First-principles data

orthorhombic nickel monosilicide(010) slab in Pnma, #62, 5.1 Å thick layer by DFT-PBE => work function Φ 4.62 eV [lab value: NiSi (Pnma): work function = 4.82 eV]